First-principles data

Within r²SCAN+rVV10, Cr3Sn [Pm-3n] is found to have a formation energy from the elements of 0.45 eV atom⁻¹. Within PET-MAD-S 1.6 (machine-learned potential), CsRbAgCuTe2 [P3m1] (1 + 1 superlattice) is found to have a formation energy from the elements of -0.73 eV atom⁻¹. Mg4PdPtCu6 [R-3m] ((1,1) superlattice) was studied in DFT-PBEsol, where its formation energy from the elements equals -0.32 eV atom⁻¹. Within hybrid DFT (HSE06), HfFeIrAl [F-43m] is found to have a formation energy from the elements of -0.75 eV atom⁻¹.